Simulation summary

- Fe2Nb (space group I4/mmm, #139): PET-OMat-S (machine-learned potential) average volume per atom 13.7 Å^3/atom
- CdLiCsS2 (space group P3m1, #156): DFT (LDA) average volume per atom 24.2 Å^3/atom